Computed values

PBEsol gives Co₂Mo₂W in I4mm a stiffness matrix element C13 of 154.2 GPa, a stiffness matrix element C33 of 476.9 GPa, a stiffness matrix element C44 of 110.6 GPa, a highest spin magnetic moment among all atomic sites of 0.875 μB, a Poisson's ratio νH in the Hill approximation of 0.307 and a longitudinal sound velocity vl (polycrystalline) of 5.554 km s⁻¹. ωB97X gives Sb substituting for Mg in MgZn2S2Se in Imm2 (1 in 9) (remark: doubtful) a theoretical largest energy gap near the Fermi level of 5.295 eV. HSE06 predicts that a neutral N interstitial in Pd5CdP in P4/mmm (28-atom cell) has a DOS within ~0.4 eV of EF of 0.243 states/eV per atom. LDA gives Ta₂Hf₃C₅ in C2/m a DOS within ~0.4 eV of EF of 0.264 states/eV per atom. PET-OMat-S (machine-learned potential) predicts that Nb₂Zr₂CN in P4mm has an enthalpy of formation of -0.63 eV per atom. r2SCAN predicts that the (001) face of PdRu₆Nb₅ in Immm (12.7 Å thick) has a surface energy per unit area of 2.61 J m-2. r2SCAN predicts that the (010) face of Ba₆PN₂ in C2/m (8.2 Å thick) has a mean nearest-neighbour distance of 2.590 angstrom, a film thickness measured between the outermost atomic centers of 6.681 angstrom and a smallest interatomic separation of 2.451 angstrom. r2SCAN predicts that Bi₄SrBaO₁₂ in C2/m has an enthalpy of formation of -1.52 eV per atom.